DFT results

ZrTi2N3 (P-3m1, #164); DFT (PBE); density of states within about 0.2 eV of the Fermi energy 0.375 states/eV per atom; directionally averaged bare plasma frequency 6.802 eV; bare in-plane plasma frequency ω_p,ab 6.642 eV; c-axis Drude plasma frequency 7.112 eV; bulk resistivity × MFP, directional mean 7.673 10⁻¹⁶ Ω m²; ab-plane ρ × λ 7.896 10⁻¹⁶ Ω m²
HfZr3Mo2N6 (P-3m1, #164), +1% biaxial strain parallel to (11-20), zero out-of-plane strain; PET-MAD-S 1.6 (machine-learned potential); strain energy per atom 4.575 meV per atom; direction-averaged in-plane stress σ_ip (positive for tension) 6.251 GPa
Cs4As3Cl3 (Cm), +2% biaxial strain in the (001) plane; DFT (PBEsol); strain energy per atom 0.852 meV per atom; direction-averaged in-plane stress σ_ip (positive for tension) 0.201 GPa
Ge3N4 (P31c), -1.6% biaxial strain in the (0001) plane; DFT (PBEsol); a 8.098 Å; cell length c 6.017 Å; density 5.324 g/cm³; average nearest-neighbor distance ⟨d_NN⟩ 1.825 Å; minimum first-shell distance around N 1.817 Å; longest N–neighbour distance in the first coordination sphere 1.845 Å; vs experiment: unstrained Ge3N4 (α, P31c): a = 8.196, c = 5.93 Å, density 5.25 g/cm³
SnTiS2Se2, freestanding sheet; DFT-LDA; density of states within about 0.2 eV of the Fermi energy 0.218 states/eV per atom
wurtzite aluminum antimonide (P63mc, #186), shear strain of +3% between the [11-20] and [0001] directions; DFT (PBE) (remark: doubtful); static relative permittivity 13.2; vs experiment: unstrained AlSb (zincblende, F-43m): static permittivity 11
selenium (P3121, #152); AM05; G_VRH 11.89 GPa; VRH Young's modulus 28.42 GPa; c11 16.47 GPa; c12 3.87 GPa; c13 16.89 GPa; vs experiment: shear modulus 6.46 GPa (gray), Young's modulus 24 GPa, C11 18.6 GPa (trigonal, single crystal, 298 K), C12 7.1 GPa (hexagonal, single crystal, 300 K), C13 26.2 GPa (hexagonal, single crystal, 300 K)
Co3Cu3Al2 (Fmmm, #69); MACE-MPA-0 (machine-learned potential) (remark: without LO-TO splitting); highest-frequency Γ mode without LO–TO splitting 318 cm⁻¹
M'-yttrium tantalate (P2/c, #13), shear strain of +6.75% between the [010] and [100] directions; DFT (PBE); average nearest-neighbor distance ⟨d_NN⟩ 1.988 Å; minimum first-shell distance around Ta 1.880 Å; longest Ta–neighbour distance in the first coordination sphere 2.298 Å
Ni2Ge (Pnma), -0.5% biaxial strain in the (100) plane; PET-MAD-S 1.6 (machine-learned potential); strain energy per atom 0.458 meV per atom; direction-averaged in-plane stress σ_ip (positive for tension) -1.205 GPa
Sc3CoBC3 (Cm); PET-OMat-S (machine-learned potential) (remark: without LO-TO splitting); highest-frequency Γ mode without LO–TO splitting 1083 cm⁻¹
arsenic trioxide (Fdd2, #43); GLLB-SC (remark: doubtful); m_e* 1.35 m_0
Cs2SnI6 (Fm-3m), +1% uniaxial strain along [001]; PBE+D3(BJ) (remark: without LO-TO splitting); highest-frequency Γ mode without LO–TO splitting 151 cm⁻¹
V8Co2O15F5 (Amm2, #38); PBE+U; formation enthalpy -2.46 eV per atom
Zn5S2Se2Te (I-4m2, #119), +2% axial strain in the [001] direction; DFT (PBEsol) (remark: doubtful); mean electronic dielectric constant ε_∞ 7.460; orientationally averaged refractive index in the long-wavelength limit 2.731
LiRu4Co3O12 (Im-3, #204); PBE+U; a 7.463 Å
cubic aluminum phosphide, shear strain of +1.5% between the [110] and [001] directions; PBE0 (remark: doubtful: it includes the strain energy of another functional's geometry); strain energy per atom 0.995 meV per atom
delafossite CuRhO2, shear strain of +2.25% between the [0001] and [1-100] directions; LDA (VWN); computed minimum direct band gap 0.972 eV
MgSnO2 (Imma); DFT-LDA; hole effective mass (harmonic mean over directions) 0.498 m_0
zinc-blende tungsten carbide; DFT (PBE); density of states within about 0.2 eV of the Fermi energy 0.510 states/eV per atom; mean magnitude of the group velocity on the Fermi surface 4.501 10⁵ m/s; G_VRH 30.34 GPa; VRH Young's modulus 87.64 GPa; c11 325.6 GPa; c12 231.1 GPa; vs experiment: WC (P-6m2): shear modulus 270 GPa (298 K); WC (hexagonal, P-6m2): Young's modulus 700 GPa
AuSbTe2 (R3m, #160), (0001) plane strained biaxially by -0.5%; DFT-LDA; density of states within about 0.2 eV of the Fermi energy 0.558 states/eV per atom; mean magnitude of the group velocity on the Fermi surface 8.744 10⁵ m/s
MgZn4O5 (R3m, #160), (0001) plane strained biaxially by +1.5%; DFT (PBE); hole effective mass (harmonic mean over directions) 0.541 m_0; strain energy per atom 3.958 meV per atom; direction-averaged in-plane stress σ_ip (positive for tension) 3.492 GPa
WMoSe2Te2 (P3m1, #156), shear strain of +6.75% between the [11-20] and [0001] directions; PBE+D3(BJ); computed band-gap energy 0.59 eV
Cu2P2Se7 (C2/m, #12); DFT (PBEsol); computed band-gap energy 0.00 eV
PtNi3 (P2/m, #10), at 4 GPa; DFT (PBE); net spin moment 0.51 Bohr magnetons per atom; vs experiment: Ni0.75Pt0.25 (alloy) at ambient pressure: saturation moment per atom 0.44 μB
NbTi3O8 (C222, #21), shear strain of +3% between the [100] and [010] directions; CHGNet 0.3.0 (machine-learned potential); strain energy per atom 0.510 meV per atom; shear stress σ_s 0.466 GPa
PtCoGeSi (P21/m); optB88-vdW; computed band-gap energy 0.00 eV
YAlN2 (P3m1); DFT (PBE); K_0 132 GPa
BiAuNAs (R3m, #160), at 3 GPa; DFT-LDA; electronic density of states at the Fermi level N(E_F) 0.691 states/eV per atom; mean magnitude of the group velocity on the Fermi surface 3.719 10⁵ m/s
SnSiGe2 (Cm, #8), (100) plane strained biaxially by -3%; DFT (PBEsol); strain energy per atom 19.57 meV per atom; direction-averaged in-plane stress σ_ip (positive for tension) -4.157 GPa
Ba2TiSnO6 (Amm2, #38), +0.8% axial strain in the [001] direction; PBEsol+U; m_e* 0.33 m_0
calcium nitride fluoride (P-3m1, #164); PBE+D3(BJ); average volume per atom 15.7 Å^3/atom